Relaxed structures from a DFT study of Al on Ge's site at the Lomer edge dislocation in Ge (Fd-3m)

They can include metastable forms and reference structures, such as a clean host or a free molecule. Learned potentials proposed many of the starting structures, and made any amorphous part.

The defect in the dipole's cell (AlGe559), relaxed in r2SCAN:
560
Lattice="19.962 -20.1924 -2.0262 19.9653 20.1924 1.9898 0 0 16.0607" pbc="T T T"
Ge 30.609 -4.767 -0.053
Ge 20.051 -18.036 -0.019
Ge 22.154 -16.591 -0.022
Ge 18.175 -16.547 -0.018
Ge 20.497 -12.27 -0.02
Ge 24.506 -12.269 -0.025
Ge 16.594 -12.21 -0.016
Ge 12.661 -12.086 -0.013
Ge 10.645 -10.765 -0.009
Ge 14.667 -10.765 -0.015
Ge 18.567 -10.791 -0.018
Ge 22.504 -10.817 -0.024
Ge 26.571 -10.842 -0.027
Ge 8.642 -6.776 -0.007
Ge 12.64 -6.775 -0.012
Ge 16.52 -6.609 -0.016
Ge 20.399 -6.487 -0.022
Ge 24.438 -6.442 -0.027
Ge 28.577 -6.299 -0.014
Ge 32.644 -6.299 -0.017
Ge 10.641 -5.48 -0.009
Ge 6.776 -5.27 -0.007
Ge 14.508 -5.268 -0.012
Ge 18.358 -5.055 -0.019
Ge 22.341 -5.029 -0.024
Ge 26.411 -4.946 -0.034
Ge 34.808 -4.947 -0.04
Ge 9.394 -1.315 -0.009
Ge 11.887 -1.316 -0.008
Ge 5.635 -0.824 -0.003
Ge 15.646 -0.823 -0.015
Ge 1.606 -0.746 -0.002
Ge 19.681 -0.745 -0.018
Ge 23.726 -0.689 -0.024
Ge 37.495 -0.689 -0.038
Ge 27.811 -0.552 -0.043
Ge 33.414 -0.552 -0.05
Ge 19.682 -19.443 1.988
Ge 22.338 -15.157 1.986
Ge 18.362 -15.13 1.989
Ge 20.399 -13.696 1.987
Ge 24.427 -13.737 1.983
Ge 16.523 -13.581 1.992
Ge 10.642 -9.428 1.998
Ge 14.665 -9.425 1.992
Ge 18.567 -9.397 1.99
Ge 22.507 -9.364 1.983
Ge 26.574 -9.343 1.985
Ge 30.609 -9.331 1.98
Ge 8.628 -8.107 2.001
Ge 12.659 -8.106 1.996
Ge 16.593 -7.98 1.992
Ge 20.495 -7.916 1.987
Ge 24.507 -7.913 1.98
Ge 28.579 -7.826 1.979
Ge 10.641 -4.178 1.998
Ge 6.865 -3.908 2.001
Ge 14.417 -3.907 1.996
Ge 18.17 -3.638 1.988
Ge 22.158 -3.595 1.983
Ge 26.277 -3.488 1.977
Ge 34.946 -3.491 1.972
Ge 30.613 -3.265 1.972
Ge 8.868 -2.604 1.998
Ge 12.414 -2.604 2
Ge 5.188 -2.222 2.004
Ge 16.095 -2.22 1.993
Ge 20.051 -2.153 1.99
Ge 24.076 -2.107 1.984
Ge 37.144 -2.108 1.97
Ge 28.249 -1.963 1.972
Ge 32.974 -1.964 1.964
Ge 8.274 1.97 2.002
Ge 13.011 1.969 1.996
Ge 4.107 2.111 2.005
Ge 17.18 2.111 1.992
Ge 21.203 2.155 1.988
Ge 25.153 2.223 1.986
Ge 36.07 2.225 1.974
Ge 28.841 2.602 1.973
Ge 32.385 2.601 1.974
Ge 10.641 3.241 1.998
Ge 6.303 3.496 2.001
Ge 14.982 3.494 1.996
Ge 19.098 3.599 1.993
Ge 23.083 3.642 1.991
Ge 26.838 3.905 1.982
Ge 34.387 3.906 1.976
Ge 30.613 4.177 1.978
Ge 8.622 7.832 1.999
Ge 12.668 7.831 1.997
Ge 16.747 7.921 1.994
Ge 20.758 7.919 1.991
Ge 24.66 7.98 1.985
Ge 28.594 8.105 1.982
Ge 10.645 9.342 1.996
Ge 14.681 9.348 1.995
Ge 18.748 9.371 1.993
Ge 22.687 9.398 1.987
Ge 26.588 9.424 1.985
Ge 24.73 13.581 1.986
Ge 16.819 13.748 1.992
Ge 20.853 13.701 1.991
Ge 22.893 15.133 1.988
Ge 18.914 15.161 1.989
Ge 20.049 -18.036 3.996
Ge 22.153 -16.592 3.993
Ge 18.172 -16.548 3.995
Ge 20.497 -12.269 3.995
Ge 24.504 -12.272 3.992
Ge 16.594 -12.21 3.999
Ge 12.66 -12.086 4.002
Ge 10.645 -10.765 4.006
Ge 14.667 -10.765 4
Ge 18.566 -10.792 3.998
Ge 22.504 -10.817 3.991
Ge 26.569 -10.847 3.99
Ge 8.642 -6.776 4.008
Ge 12.64 -6.775 4.003
Ge 16.521 -6.609 4
Ge 20.399 -6.488 3.993
Ge 24.434 -6.447 3.989
Ge 28.562 -6.304 3.986
Ge 32.659 -6.306 3.984
Ge 10.641 -5.48 4.006
Ge 6.776 -5.27 4.008
Ge 14.508 -5.268 4.004
Ge 18.359 -5.055 3.997
Ge 22.341 -5.029 3.992
Ge 34.814 -4.952 3.981
Ge 26.405 -4.949 3.987
Ge 30.61 -4.766 3.991
Ge 9.394 -1.315 4.006
Ge 11.887 -1.316 4.007
Ge 5.634 -0.825 4.011
Ge 15.648 -0.823 4
Ge 1.603 -0.747 4.013
Ge 19.684 -0.746 3.997
Ge 23.729 -0.691 3.992
Ge 37.492 -0.691 3.978
Ge 27.836 -0.554 3.984
Ge 33.389 -0.555 3.976
Ge 7.862 0.553 4.009
Ge 13.42 0.553 4.003
Ge 3.759 0.693 4.012
Ge 17.526 0.693 4
Ge 21.572 0.748 3.996
Ge 25.609 0.826 3.993
Ge 35.617 0.827 3.98
Ge 29.366 1.317 3.984
Ge 31.86 1.316 3.985
Ge 10.644 4.777 4.006
Ge 6.437 4.959 4.009
Ge 14.851 4.957 4.003
Ge 18.914 5.033 4
Ge 22.893 5.058 3.997
Ge 26.746 5.267 3.988
Ge 34.477 5.269 3.983
Ge 30.612 5.479 3.986
Ge 8.593 6.311 4.006
Ge 12.694 6.31 4.004
Ge 16.823 6.452 4.002
Ge 20.855 6.492 4
Ge 24.734 6.609 3.993
Ge 28.614 6.774 3.99
Ge 32.611 6.775 3.984
Ge 14.682 10.847 4.007
Ge 18.748 10.824 4
Ge 22.686 10.793 3.995
Ge 26.586 10.765 3.992
Ge 24.66 12.21 3.993
Ge 16.747 12.277 3.999
Ge 20.758 12.273 3.997
Ge 12.676 12.366 4.001
Ge 19.097 16.595 3.998
Ge 23.08 16.551 3.996
Ge 21.203 18.038 3.995
Ge 19.682 -19.443 6.004
Ge 22.337 -15.159 6.001
Ge 18.361 -15.131 6.003
Ge 20.398 -13.697 6.001
Ge 24.425 -13.74 5.998
Ge 16.523 -13.581 6.007
Ge 10.642 -9.428 6.013
Ge 14.665 -9.425 6.007
Ge 18.567 -9.397 6.005
Ge 22.506 -9.365 5.999
Ge 26.574 -9.341 5.997
Ge 30.609 -9.331 5.995
Ge 8.627 -8.107 6.016
Ge 12.659 -8.106 6.011
Ge 16.593 -7.98 6.008
Ge 20.495 -7.916 6.002
Ge 24.506 -7.914 5.998
Ge 28.583 -7.82 5.996
Ge 10.641 -4.178 6.014
Ge 6.865 -3.908 6.016
Ge 14.417 -3.907 6.011
Ge 18.17 -3.639 6.003
Ge 22.158 -3.595 6
Ge 26.276 -3.49 5.997
Ge 34.947 -3.493 5.991
Ge 30.613 -3.24 5.995
Ge 8.867 -2.604 6.013
Ge 12.414 -2.604 6.015
Ge 5.188 -2.222 6.019
Ge 16.096 -2.22 6.008
Ge 20.051 -2.153 6.005
Ge 24.076 -2.106 6.001
Ge 37.144 -2.107 5.987
Ge 28.245 -1.963 5.997
Ge 32.977 -1.963 5.991
Ge 8.274 1.969 6.017
Ge 13.011 1.969 6.011
Ge 4.106 2.111 6.02
Ge 17.18 2.11 6.007
Ge 21.204 2.154 6.003
Ge 25.158 2.22 6.001
Ge 36.065 2.222 5.988
Ge 28.84 2.603 5.993
Ge 32.386 2.603 5.995
Ge 10.641 3.24 6.013
Ge 6.303 3.495 6.016
Ge 14.982 3.493 6.011
Ge 19.099 3.598 6.008
Ge 23.085 3.641 6.005
Ge 26.838 3.907 5.997
Ge 34.388 3.908 5.992
Ge 30.613 4.178 5.994
Ge 8.622 7.829 6.015
Ge 12.669 7.828 6.013
Ge 16.749 7.918 6.011
Ge 20.757 7.92 6.006
Ge 24.66 7.98 6.001
Ge 28.594 8.105 5.997
Ge 10.645 9.339 6.012
Ge 14.683 9.343 6.012
Ge 18.748 9.371 6.008
Ge 22.687 9.398 6.002
Ge 26.588 9.424 6
Ge 24.729 13.581 6.001
Ge 16.823 13.742 6.008
Ge 20.854 13.701 6.005
Ge 22.893 15.133 6.003
Ge 18.914 15.161 6.005
Ge 20.05 -18.036 8.012
Ge 22.153 -16.592 8.009
Ge 18.174 -16.547 8.01
Ge 20.496 -12.27 8.01
Ge 24.503 -12.272 8.005
Ge 16.594 -12.21 8.015
Ge 12.66 -12.086 8.017
Ge 10.645 -10.765 8.021
Ge 14.667 -10.766 8.016
Ge 18.566 -10.792 8.013
Ge 22.504 -10.818 8.007
Ge 26.569 -10.848 8.003
Ge 8.642 -6.776 8.023
Ge 12.64 -6.775 8.018
Ge 16.521 -6.609 8.015
Ge 20.399 -6.488 8.009
Ge 24.434 -6.447 8.006
Ge 28.562 -6.305 8.005
Ge 32.658 -6.305 8.003
Ge 10.641 -5.48 8.022
Ge 6.776 -5.27 8.024
Ge 14.508 -5.268 8.019
Ge 18.359 -5.055 8.012
Ge 22.341 -5.029 8.009
Ge 34.814 -4.952 8.002
Ge 26.405 -4.95 8.008
Ge 30.61 -4.766 7.998
Ge 9.394 -1.315 8.021
Ge 11.887 -1.316 8.022
Ge 5.634 -0.825 8.027
Ge 15.648 -0.823 8.015
Ge 1.603 -0.747 8.029
Ge 19.684 -0.746 8.012
Ge 23.729 -0.691 8.01
Ge 37.492 -0.691 7.996
Ge 27.835 -0.555 8.011
Ge 33.39 -0.555 8.004
Ge 7.862 0.553 8.024
Ge 13.42 0.553 8.018
Ge 3.759 0.693 8.028
Ge 17.526 0.693 8.015
Ge 21.572 0.748 8.012
Ge 25.609 0.826 8.01
Ge 35.617 0.827 7.996
Ge 29.366 1.317 8.002
Ge 31.86 1.316 8.003
Ge 10.644 4.775 8.021
Ge 6.437 4.957 8.024
Ge 14.851 4.956 8.018
Ge 18.915 5.031 8.015
Ge 22.893 5.058 8.011
Ge 26.745 5.267 8.006
Ge 34.477 5.269 8
Ge 30.612 5.479 8.002
Ge 8.593 6.309 8.022
Ge 12.694 6.308 8.02
Ge 16.825 6.45 8.017
Ge 20.855 6.492 8.014
Ge 24.734 6.609 8.008
Ge 28.614 6.774 8.005
Ge 32.611 6.775 8
Ge 14.681 10.849 8.018
Ge 18.748 10.823 8.016
Ge 22.686 10.793 8.01
Ge 26.586 10.765 8.008
Ge 24.66 12.21 8.008
Ge 16.748 12.275 8.017
Ge 20.758 12.273 8.013
Ge 12.671 12.371 8.019
Ge 19.097 16.594 8.014
Ge 23.079 16.55 8.011
Ge 21.202 18.038 8.011
Ge 19.684 -19.444 10.019
Ge 22.338 -15.158 10.017
Ge 18.361 -15.131 10.019
Ge 20.398 -13.697 10.017
Ge 24.426 -13.737 10.014
Ge 16.523 -13.581 10.022
Ge 10.642 -9.428 10.028
Ge 14.665 -9.425 10.023
Ge 18.567 -9.397 10.02
Ge 22.507 -9.364 10.015
Ge 26.573 -9.344 10.009
Ge 30.608 -9.33 10.009
Ge 8.627 -8.108 10.031
Ge 12.659 -8.106 10.026
Ge 16.593 -7.98 10.023
Ge 20.494 -7.916 10.018
Ge 24.506 -7.913 10.016
Ge 28.578 -7.826 10.013
Ge 10.641 -4.178 10.029
Ge 6.865 -3.908 10.031
Ge 14.417 -3.907 10.026
Ge 18.17 -3.638 10.019
Ge 22.158 -3.594 10.016
Ge 26.277 -3.489 10.017
Ge 34.946 -3.491 10.012
Ge 30.613 -3.264 10.017
Ge 8.868 -2.604 10.029
Ge 12.414 -2.604 10.03
Ge 5.188 -2.222 10.034
Ge 16.095 -2.22 10.024
Ge 20.051 -2.153 10.021
Ge 24.076 -2.107 10.019
Ge 37.144 -2.108 10.004
Ge 28.248 -1.964 10.023
Ge 32.975 -1.964 10.016
Ge 8.274 1.969 10.032
Ge 13.01 1.969 10.026
Ge 4.107 2.111 10.036
Ge 17.18 2.11 10.022
Ge 21.203 2.155 10.019
Ge 25.153 2.223 10.015
Ge 36.07 2.225 10.003
Ge 28.841 2.602 10.013
Ge 32.385 2.601 10.014
Ge 10.641 3.24 10.029
Ge 6.303 3.495 10.032
Ge 14.982 3.493 10.027
Ge 19.098 3.598 10.024
Ge 23.083 3.642 10.019
Ge 26.838 3.905 10.013
Ge 34.387 3.906 10.007
Ge 30.613 4.177 10.01
Ge 8.622 7.829 10.029
Ge 12.669 7.828 10.027
Ge 16.749 7.917 10.024
Ge 20.758 7.919 10.021
Ge 24.66 7.98 10.016
Ge 28.594 8.105 10.012
Ge 10.645 9.339 10.029
Ge 14.683 9.343 10.024
Ge 18.748 9.37 10.024
Ge 22.687 9.398 10.018
Ge 26.588 9.424 10.016
Ge 24.729 13.581 10.016
Ge 16.823 13.742 10.025
Ge 20.854 13.701 10.021
Ge 22.893 15.133 10.019
Ge 18.914 15.161 10.022
Ge 20.05 -18.036 12.027
Ge 22.154 -16.591 12.024
Ge 18.172 -16.549 12.026
Ge 20.496 -12.27 12.025
Ge 24.505 -12.269 12.022
Ge 16.594 -12.21 12.03
Ge 12.661 -12.086 12.032
Ge 10.645 -10.766 12.036
Ge 14.667 -10.765 12.031
Ge 18.566 -10.792 12.028
Ge 22.504 -10.817 12.022
Ge 26.571 -10.842 12.021
Ge 8.642 -6.776 12.039
Ge 12.64 -6.775 12.033
Ge 16.521 -6.609 12.03
Ge 20.399 -6.487 12.024
Ge 24.438 -6.442 12.022
Ge 28.577 -6.298 12.006
Ge 32.644 -6.3 12.003
Ge 10.641 -5.48 12.037
Ge 6.776 -5.27 12.039
Ge 14.508 -5.268 12.034
Ge 18.359 -5.055 12.028
Ge 22.341 -5.029 12.025
Ge 26.411 -4.946 12.029
Ge 34.808 -4.948 12.023
Ge 30.61 -4.766 12.042
Ge 9.394 -1.315 12.036
Ge 11.887 -1.316 12.038
Ge 5.635 -0.824 12.042
Ge 15.646 -0.823 12.03
Ge 1.606 -0.746 12.044
Ge 19.681 -0.745 12.027
Ge 23.726 -0.689 12.025
Ge 37.495 -0.689 12.011
Ge 27.812 -0.552 12.037
Ge 33.413 -0.552 12.03
Ge 7.863 0.553 12.04
Ge 13.419 0.553 12.034
Ge 3.76 0.693 12.043
Ge 17.525 0.693 12.03
Ge 21.57 0.747 12.027
Ge 25.604 0.829 12.019
Ge 35.621 0.83 12.006
Ge 29.364 1.306 12.018
Ge 31.863 1.306 12.019
Ge 10.643 4.777 12.036
Ge 6.438 4.958 12.039
Ge 14.85 4.957 12.034
Ge 18.913 5.033 12.03
Ge 22.893 5.057 12.027
Ge 26.745 5.266 12.02
Ge 34.477 5.268 12.015
Ge 30.612 5.479 12.017
Ge 8.593 6.311 12.038
Ge 12.694 6.31 12.036
Ge 16.823 6.452 12.033
Ge 20.855 6.491 12.03
Ge 24.733 6.608 12.024
Ge 28.613 6.773 12.02
Ge 32.611 6.775 12.015
Ge 14.682 10.847 12.03
Ge 18.747 10.824 12.032
Ge 22.686 10.793 12.025
Ge 26.586 10.765 12.023
Ge 24.66 12.21 12.024
Ge 16.747 12.277 12.034
Ge 20.758 12.273 12.028
Ge 12.676 12.365 12.036
Ge 19.097 16.595 12.03
Ge 23.08 16.551 12.027
Ge 21.203 18.038 12.026
Ge 19.684 -19.444 14.034
Ge 22.339 -15.157 14.032
Ge 18.361 -15.131 14.034
Ge 20.398 -13.697 14.032
Ge 24.427 -13.737 14.029
Ge 16.523 -13.581 14.037
Ge 10.642 -9.428 14.043
Ge 14.665 -9.425 14.038
Ge 18.567 -9.396 14.035
Ge 22.508 -9.364 14.03
Ge 26.58 -9.334 14.027
Ge 30.609 -9.324 14.025
Ge 8.627 -8.107 14.047
Ge 12.659 -8.106 14.042
Ge 16.593 -7.98 14.038
Ge 20.495 -7.915 14.033
Ge 24.507 -7.912 14.028
Ge 28.586 -7.809 14.026
Ge 10.641 -4.178 14.044
Ge 6.866 -3.907 14.046
Ge 14.416 -3.907 14.041
Ge 18.168 -3.638 14.034
Ge 22.153 -3.592 14.03
Ge 26.277 -3.462 14.027
Ge 34.945 -3.463 14.022
Al 30.613 -3.204 14.025
Ge 8.868 -2.604 14.044
Ge 12.414 -2.605 14.045
Ge 5.189 -2.222 14.049
Ge 16.094 -2.22 14.039
Ge 20.047 -2.153 14.036
Ge 24.071 -2.111 14.032
Ge 37.149 -2.113 14.017
Ge 28.259 -1.963 14.028
Ge 32.964 -1.963 14.021
Ge 8.274 1.97 14.047
Ge 13.01 1.969 14.041
Ge 17.18 2.111 14.037
Ge 21.203 2.155 14.034
Ge 25.155 2.22 14.031
Ge 36.068 2.222 14.018
Ge 28.842 2.6 14.024
Ge 32.383 2.6 14.025
Ge 10.641 3.24 14.044
Ge 6.303 3.496 14.047
Ge 14.982 3.494 14.042
Ge 19.098 3.598 14.039
Ge 23.085 3.64 14.036
Ge 26.839 3.904 14.028
Ge 34.387 3.905 14.022
Ge 30.613 4.177 14.025
Ge 8.622 7.832 14.045
Ge 12.668 7.83 14.043
Ge 16.747 7.921 14.041
Ge 20.758 7.919 14.036
Ge 24.66 7.98 14.031
Ge 28.594 8.105 14.027
Ge 10.645 9.342 14.045
Ge 14.68 9.348 14.042
Ge 18.748 9.371 14.039
Ge 22.687 9.398 14.033
Ge 26.588 9.424 14.031
Ge 24.73 13.581 14.031
Ge 16.819 13.748 14.041
Ge 20.854 13.701 14.036
Ge 22.893 15.133 14.034
Ge 18.914 15.161 14.038
Ge 4.107 2.112 14.051
Ge 13.419 0.553 16.049
Ge 17.525 0.693 16.046
Ge 21.571 0.747 16.042
Ge 25.604 0.829 16.045
Ge 35.622 0.83 16.031
Ge 29.364 1.305 16.03
Ge 31.862 1.305 16.031
Ge 14.85 4.957 16.049
Ge 18.914 5.033 16.045
Ge 22.893 5.057 16.041
Ge 26.745 5.266 16.034
Ge 34.477 5.268 16.029
Ge 30.612 5.479 16.031
Ge 16.823 6.453 16.048
Ge 20.855 6.491 16.045
Ge 24.733 6.609 16.039
Ge 28.613 6.774 16.036
Ge 32.612 6.775 16.03
Ge 18.747 10.824 16.046
Ge 22.686 10.793 16.04
Ge 26.586 10.765 16.038
Ge 14.676 10.856 16.049
Ge 24.66 12.21 16.039
Ge 16.747 12.277 16.047
Ge 20.758 12.273 16.043
Ge 12.669 12.382 16.049
Ge 19.102 16.598 16.044
Ge 23.082 16.551 16.042
Ge 21.206 18.038 16.041
Ge 7.863 0.553 16.055
Ge 3.761 0.693 16.058
Ge 10.644 4.777 16.051
Ge 6.438 4.959 16.054
Ge 8.593 6.312 16.052
Ge 12.694 6.311 16.05
